Task: estimate the r2SCAN on HSE06 geometries result for C on Al's site next to F on O's site in α-Al2O3 (space group R-3c) (charge +3, spin 1/2, about C1 symmetry, nucleus: O with 4 Al at 1.87 to 2.06 Å, 2.43 Å from the atom with the most spin) (remark: in a test radical the isotropic part was over 25% off the all-electron value).
Answer: isotropic hyperfine parameter a for ¹⁷O -30.2 MHz and axial component of the ¹⁷O hyperfine tensor, (A∥ − A_iso)/2 -31.6 MHz

Q: What does harmonic transition-state theory on rev-vdW-DF2 give for the bond scission of adsorbed H₂O that gives OH* and H* on iridium (100) (remark: this method missed its lab check on barriers)?
A: The lg(k_fwd/s⁻¹) at 200 °C is 6.1, the lg(k_fwd/s⁻¹) at 300 °C is 7.1, the lg(k_fwd/s⁻¹) at 400 °C is 7.8, the base-10 logarithm of the per-site reverse rate constant in s⁻¹ at 300 °C and unit coverages is 3.8 and the log10 of the reactive sticking probability at 300 °C is -3.3.

Q: What does r2SCAN+rVV10 give for the reaction Ga-O + HBr → Ga-Br + H-O of one molecule with one Ga-O bond in Ga₂O₃ in the amorphous state (single site chosen for a low-energy TS and product: bond length 1.79 Å, Ga under attack bound to 4 O, departing O bound to 2 Ga with a bond angle of 103°) (remark: this method missed its lab check on reaction energies; a learned potential made the glass; other bonds change too; the search is unsure in glasses with a metal; the molecule falls apart with no barrier; the attacked bond doesn't fully break)?
A: The reaction energy ΔE referenced to the isolated molecule and the bare glass, negative if favorable is -1.68 eV.

Q: What does ωB97M-V/SMD//B3LYP-D4 give for the aqueous oxidation of the Si-H bond of SiH(NH2)2-H (a cluster model of hydrogen-rich nitride or polysilazane) by H2O2 (3 further explicit waters, etchant at 1 mol/L, multistep oxidation) (remark: this method missed its lab check)?
A: The Gibbs free energy of the reactant complex relative to the separated reactants at 25 °C is 21.1 kJ mol⁻¹, the Gibbs free energy of the first transition state (Si-O bond formation and 2 H transfers) relative to the separated reactants at 25 °C is 66.7 kJ mol⁻¹, the ΔG for forming the first intermediate, an adduct, from the separate reactants at 25 °C is 51.8 kJ mol⁻¹, the Gibbs free energy of the second intermediate (adduct) relative to the separated reactants at 25 °C is -8.1 kJ mol⁻¹, the third transition-state free energy at 25 °C for silicon–oxygen bond formation with hydrogen transfer, referenced to infinitely separated reactants is 44.0 kJ mol⁻¹ and the Gibbs energy ΔG at 25 °C of the third intermediate (an adduct) referenced to infinitely separated reactants is 20.7 kJ mol⁻¹.

Task: estimate the RPBE//r2SCAN+rVV10 result for the reaction O-H* + Sn(NMe2)4 → O-Sn(NMe2)3* + HNMe2 (first ligand exchange) on hydroxylated anatase TiO₂(001) surface with a terminal OH density of 4.7 nm⁻² (surface cell area 1.28 nm²) (remark: r2SCAN+rVV10 missed its lab check on barriers; a barrierless path may exist; a higher saddle may lie on the way; other bonds change too; the saddle covers only a later part of the step).
Answer: maximum uphill energy along the full pathway through desorption, from any state to any later one 0.19 eV

Task: estimate the r2SCAN+rVV10//rev-vdW-DF2 result for the reaction Ru(C2H5)Cp(CO)2* → Ru(C2H5)(CO)2* + (Cp)* on Ru(0001) precovered with 3.1 C2H5 per nm² (1.59 nm² surface supercell) (remark: the same calculation in rev-vdW-DF2 missed its lab check on clean surfaces' barriers; the barrier may be too high, as the path starts above the reactants' lowest state; the path may rise further; any barrier to entering the layer is left out; only an estimate, as no saddle converged).
Answer: transition-state energy referenced to the vapor-phase reactant -2.41 eV

Task: estimate the DD-PBE0 result for interstitially incorporated H in amorphous In–Ga–Sn–Zn–O (atomic ratio In:Ga:Sn:Zn = 2:1:1:2) (EF at CBM, ½H₂ as reference state, 145-atom structure no. 3) (remark: a learned potential made the glass; not checked against measurements; includes a lasting rearrangement of the glass).
Answer: formation energy of the charge -1 defect at its most stable site as an OH group with two electrons trapped alongside -0.64 eV

Task: estimate the rev-vdW-DF2 result for an ordered monolayer of the carboxylic acid C19H38O2 (R-COOH → RCOO* + H*, R = octadecyl, H* on a surface anion) on bare (001)-oriented monoclinic ZrO₂ surface (remark: this kind of calculation missed its lab check; at one density or more, includes a rearrangement of the surface).
Answer: optimal packing density in terms of energy per molecule, comparing 2.48 and 3.73 2.48 molecules/nm²

Task: estimate the TASK result for interstitial hydrogen near the SiO₂/Ge(001) heterointerface (distance to interface 2 = 1.0 Å, in a-SiO₂, CN(O) = 1 at q = +1, CN(O) = 1 at q = -1) (remark: one site in one model; includes a wider rearrangement of the stack; the H stays a proton, with its electrons on the stack's own atoms; the same calculation in HSE06 missed its lab check).
Answer: 0/-1 trap level above the germanium valence band edge 0.47 eV

Task: estimate the ωB97M-V//r2SCAN+rVV10 result for the ligand transfer F* + TiCl4 → Cl* + TiFCl3, which hands Cl to a top Sn atom (originally bonded to 6 F; already with 1 Cl in place of as many F) on (001) SnF₄ (surface unit cell of 1.65 nm²) (remark: r2SCAN+rVV10 missed its lab check on barriers; a lower path may exist; the product has a lower form; the saddle may be that of another motion).
Answer: effective activation energy Ea,eff (largest uphill climb from any state to a later one, desorption included) 1.82 eV

Task: estimate the HSE06 on r2SCAN geometries result for an O atom (bonded to 2 In and 2 Zn; 3.15 Å from the defect) at an O vacancy with one H 3.0 Å away (charge -1; as H on metal; the missing O was bonded to 1 In and 2 Zn; the metals nearest to the vacant site are In at 1.5 Å, Zn at 1.7 Å, Zn at 2.6 Å, Ga at 3.1 Å and Zn at 3.1 Å) in amorphous In-Ga-Zn oxide (In:Ga:Zn = 1:1:4) (remark: such values missed their lab check; a learned potential made the glass; metals trap two of the electrons, and in HSE06 such forms are almost never as stable as charge +1).
Answer: ¹⁷O quadrupolar coupling constant C_Q 2.95 MHz

Q: What does DFT (r2SCAN) give for tetragonal intermetallic NbAl₃ (space group I4/mmm) (D0₂₂ lattice strained normal to the (100) plane, in-plane lattice parameters held fixed) (remark: not checked against measurements; in r2SCAN an instability sets in before the peak)?
A: The uniaxial-strain ideal strength σ_ideal at the first Cauchy stress maximum is 32.1 GPa, the nominal tensile strain at the stress maximum is 24 % and the theoretical strength as a fraction of the constrained modulus is 0.121.

Task: estimate the r2SCAN on HSE06 geometries result for the scandium–titanium complex (Sc_Hf–Ti_Hf) in hafnium zirconium oxide HfZrO₄ (space group Pc) (polar orthorhombic phase, Hf and Zr in alternate (001) planes, charge 0, spin 1/2, about C1 symmetry, nucleus: Zr with 7 O at 2.02 to 2.29 Å, 2.28 Å from the atom with the most spin) (remark: hardly checked against measurements for such a metal; a lower, rearranged state exists; the isotropic part is numerically unsure by about 3 MHz; the isotropic part lacks core polarization; in a test radical the isotropic part was over 25% off the all-electron value).
Answer: ⁹¹Zr Fermi contact term A_iso 6.75 MHz

Q: What does DFT (r2SCAN) give for an O atom (bonded to 3 Ga; 2.62 Å from the defect) (the lower in shift of 2 such) at interstitial H (charge -1; as H on metal; nearest metals Ga at 1.6 Å, Ga at 2.6 Å, Ga at 2.7 Å, Ga at 2.8 Å and Zn at 2.9 Å) in amorphous oxide of Ga and Zn in the atomic ratio 5:1 (remark: not checked against measurements; a learned potential made the glass; usually not the lowest form at this charge; without the cell's charged background, about 0.2 eV higher per unit of positive charge; with the core hole its sign may differ)?
A: The initial-state O 1s core-level shift (CLS) from the mean O binding energy in the defect-free film is -0.40 eV and the initial-state oxygen 1s core-electron binding energy minus that of the same atom without the defect is -0.15 eV.

Q: What does optB86b-vdW on r2SCAN geometries give for vacancy-mediated migration of calcium in cubic ruthenium silicide RuSi (space group Pm3̄m) (occupying the Si lattice site, associated with a missing Si atom) (remark: the same calculation in r2SCAN missed its lab check; may not be converged with the cell's size)?
A: The activation energy of diffusion at a fixed vacancy concentration is 2.47 eV.

Q: What does DFT (r2SCAN) give for an O atom (bonded to 3 In and 1 Zn; 3.76 Å from the defect) (the lower in shift of 2 such) at interstitial H (charge -1; as a hydroxyl; nearest metals Zn at 2.3 Å, Zn at 2.4 Å, Ga at 2.7 Å, Zn at 2.9 Å and Ga at 3.0 Å) in amorphous In-Ga-Zn oxide (In:Ga:Zn = 2:1:3) (remark: not checked against measurements; a learned potential made the glass; it may ionize in a larger cell; metals trap two of the electrons, and in HSE06 such forms are almost never as stable as charge +1; without the cell's charged background, about 0.2 eV higher per unit of positive charge; with the core hole its sign may differ)?
A: The initial-state O 1s core-level shift (CLS) from the mean O binding energy in the defect-free film is -0.36 eV and the initial-state oxygen 1s core-electron binding energy minus that of the same atom without the defect is 0.13 eV.

Q: What does binary-encounter-Bethe (BEB) theory on G0W0 levels//ωB97X-D3(BJ) give for gaseous Ru(MeCp)(dmpd) (name: (2,4-dimethylpentadienyl)(methylcyclopentadienyl)ruthenium) (remark: not checked against measurements)?
A: The total electron impact ionisation cross-section at 50 eV is 40.8 Å², the total electron impact ionisation cross-section at 70 eV is 42.5 Å², the total electron impact ionisation cross-section at 100 eV is 40.9 Å², the total electron impact ionisation cross-section at 200 eV is 32.1 Å², the total electron impact ionisation cross-section at 500 eV is 18.7 Å² and the total electron impact ionisation cross-section at 1000 eV is 11.3 Å².

Q: What does DFT (r2SCAN) give for an O atom (bonded to 2 In and 1 Ga; 3.31 Å from the defect) at an O vacancy holding two H (charge +2; as one H on metal and a hydroxyl; the missing O was bonded to 3 Ga; nearest metals Ga at 2.0 Å, Ga at 2.1 Å, Ga at 2.3 Å, Ga at 2.8 Å and Ga at 3.1 Å) in amorphous In-Ga oxide (In:Ga = 1:2) (remark: such values missed their lab check; a learned potential made the glass)?
A: The ¹⁷O quadrupolar coupling constant C_Q is 6.60 MHz and the asymmetry parameter η of the electric field gradient tensor is 0.18.

Q: What does RPBE give for a single Bi adatom at a close-packed step of W(110) (remark: the same calculation in r2SCAN+rVV10 missed its lab check on metal adatoms)?
A: The adatom adsorption energy at the lower step edge, referenced to the isolated atom (negative if bound) is -4.083 eV.

Task: estimate the DFT (r2SCAN) result for an ordered alloy with S on 1 of 16 Si sites in Si (space group Fd-3m) (neutral Si15S cell of symmetry R3m, in tension along [111], other stresses relaxed) (remark: the cell distorts with no load, and only one orientation of that was followed; a metastable form, as the cell has a lower one with no load).
Answer: interatomic distance for the most elongated Si–Si neighbor pair under 0% tensile strain 2.364 Å, interatomic distance for the most elongated Si–Si neighbor pair under 1% tensile strain 2.379 Å, interatomic distance for the most elongated Si–Si neighbor pair under 2.5% tensile strain 2.402 Å, interatomic distance for the most elongated Si–Si neighbor pair under 5% tensile strain 2.446 Å, interatomic distance for the most elongated Si–Si neighbor pair under 7.5% tensile strain 2.494 Å and interatomic distance for the most elongated Si–Si neighbor pair under 10% tensile strain 2.552 Å

Task: estimate the DFT (r2SCAN) result for AlAs (F-43m) with 6.25% of the Al atoms replaced by Si (1.4×10²¹ cm⁻³) (periodic dopants in charge state q = 0, undoped lattice parameters from r2SCAN, w/o SOC) (remark: not checked against measurements; the Fermi level is uncertain).
Answer: Fermi level relative to the conduction band minimum 0.403 eV

Task: estimate the HSE06 (relaxed in HSE06) result for N-doped amorphous Ga-Zn-O (one N_O, Ga:Zn = 1:2) (oxygen site, original nearest neighbors: Ga 1.77 Å, Zn 1.90 Å, Zn 1.96 Å) (remark: a learned potential made the glass; not checked against measurements, and a related check on crystals missed; the RPA puts such levels lower in energy; one site in one model).
Answer: (+/−) charge transition level below the CBM 0.86 eV

Task: estimate the HSE06 on r2SCAN+rVV10 geometries result for AbC BaC-stacked PtSSe on SnS₂, with PtSSe ordered Se-Pt-S from the bottom (registry given bottom first, anions in caps, strained to a shared lattice constant a) (remark: not checked against measurements).
Answer: calculated bandgap 1.15 eV

Q: What does r2SCAN on r2SCAN+rVV10 geometries give for a surface Hf atom (bonded to 6 O, and to O of the adsorbate; 1.3 Å below the adsorbate-free surface's top heavy atom) beside intact adsorbed AlMe2(OiPr) on clean (1̄11)-oriented monoclinic HfO₂ surface (surface coverage 0.76 nm⁻²)?
A: The initial-state Bader charge of Hf (no core hole) is 2.66 e and the Bader charge on Hf in the core-hole state, including the charge of the hole is 2.79 e.

Q: What does PBEsol on HSE06 geometries give for the magnesium–scandium complex (Mg_Si–Sc_Si) in 4H-SiC (space group P6₃mc) (4H polytype, charge +1, spin 2, on the hexagonal site of Si and the quasi-cubic site of Si, about Cs symmetry, nucleus: C with 3 Si at 1.85 to 1.87 Å and 1 Mg at 2.12 Å, 5.84 Å from the atom with the most spin, mean of 2 alike) (remark: the ground state is unsure; not a gapped ground state in this method)?
A: The isotropic HFCC for ¹³C is 6.22 MHz, the axial component b of the carbon-13 hyperfine tensor (A∥ = a + 2b) is 8.30 MHz and the integrated spin magnetization in the atom's Voronoi volume is 0.379 electrons.

Q: What does ωB97X-D3(BJ) give for the transition structure for gas-phase silyl-group transfer between CoCl₂ and Si₂H₆ to form Co(SiH₃)Cl and SiH₃Cl (S = 3/2)?
A: The Co-Cl distance (breaking bond) is 2.35 Å, the Mayer bond order of the breaking Co–Cl bond is 0.52, the length of the breaking Si–Si bond is 2.66 Å, the MBO(Si–Si) for the bond being broken is 0.45, the Co-Si distance (forming bond) is 2.48 Å and the Mayer bond order between the bond-forming Co and Si atoms is 0.58.

Task: estimate the DFT (r2SCAN) result for interstitial hydrogen near the Si₂N₂O/Si(001) heterointerface (0.5 Å deep in the Si from interface 1, bonds to 1 Si at charge +1 vs. 1 Si at charge -1) (remark: one site in one model; includes a wider rearrangement of the stack; not converged with the cell's size; the same calculation in HSE06 missed its lab check).
Answer: spacing of the (q/q−1) and (q+1/q) charge transition levels, U_eff = ε(q/q−1) − ε(q+1/q), at q = 0 -0.36 eV

Task: estimate the binary-encounter-Bethe (BEB) theory on G0W0 levels//ωB97X-D3(BJ) result for gaseous HfF3(NH3) (name: amminetrifluorohafnium) (remark: not checked against measurements).
Answer: total electron impact ionisation cross-section at 50 eV 9.66 Å², total electron impact ionisation cross-section at 70 eV 10.8 Å², total electron impact ionisation cross-section at 100 eV 11.1 Å², total electron impact ionisation cross-section at 200 eV 9.63 Å², total electron impact ionisation cross-section at 500 eV 6.11 Å² and total electron impact ionisation cross-section at 1000 eV 3.83 Å²

Q: What does DFT (r2SCAN) give for P-doped GaSb (F-43m, 5.5×10²⁰ cm⁻³, 3.12% of Sb sites substituted) (regular array of uncharged dopant atoms, r2SCAN+rVV10-optimized cell of the undoped host, spin-orbit effects omitted) (remark: not checked against measurements)?
A: The host-band free-carrier density normalised to the dopant density is 0.00.

Task: estimate the r2SCAN+rVV10//rev-vdW-DF2 result for the reaction Mo(C6H6)2* + O* → Mo(cyclo[CCHCHCHCHCH])(C6H6)* + OH* on Mo(110) precovered with 9.1 O per nm² (1.75 nm² surface supercell) (remark: the same calculation in rev-vdW-DF2 missed its lab check on clean surfaces' barriers; the barrier may be far too high, as the path may not begin at the reactant's lowest pose).
Answer: barrier height from the separately adsorbed reactants 1.76 eV

Q: What does DFT (r2SCAN) give for a single oxygen vacancy co-decorated with H and F near the amorphous HfO₂/amorphous SiO₂ heterointerface (1.2 Å from interface 1 on the amorphous HfO₂ side) (remark: one site in one model; a metastable level in HSE06; the same calculation in HSE06 missed its lab check)?
A: The (+2/+1) charge transition level above the a-HfO₂ VBM is 3.75 eV and the (+1/0) charge transition level above the a-HfO₂ VBM is 1.15 eV.

Task: estimate the r2SCAN on HSE06 geometries result for C on N's site next to Hf on Al's site in wurtzite AlN (space group P63mc) (charge -1, spin 1/2, about Cs symmetry, nucleus: Al with 4 N at 1.85 to 1.90 Å, 3.2 Å from the atom with the most spin, mean of 2 alike).
Answer: e²qQ/h of ²⁷Al 2.21 MHz and integrated spin magnetization in the atom's Voronoi volume 0.008 electrons